DFT results

Ga DB (N_3 back-bonds) with added H, Si3N4 on polar GaN, near-interface, Ga-face GaN(0001)/Si3N4, interface no. 1, 0.6 Å on the GaN side by HISS (remark: one site in one model; a lower structure may be missing; not checked against measurements) -> binding energy (positive if bound) relative to a free H atom (Fermi level at mid-gap of GaN) 2.49 eV
oxygen-vacancy–hydrogen complex near the amorphous SiO2/amorphous InGaZnO4 interface (model no. 2), 1.2 Å into the a-InGaZnO4 from interface 1 by r2SCAN meta-GGA (remark: one site in one model; the defect moves or rebonds away from this site; a lower state of another sort isn't counted; an unsure charge correction; a lower structure may be missing; the passivant doesn't stay bonded at the defect; its depth differs with its charge; not checked against measurements) -> binding energy (positive if bound) relative to a free H atom (Fermi level at the VBM of amorphous InGaZnO4) 4.33 eV, binding energy (positive if bound) relative to a free H atom (Fermi level at mid-gap of amorphous InGaZnO4) 3.58 eV, binding energy (positive if bound) relative to a free H atom (Fermi level at the CBM of amorphous InGaZnO4) 2.82 eV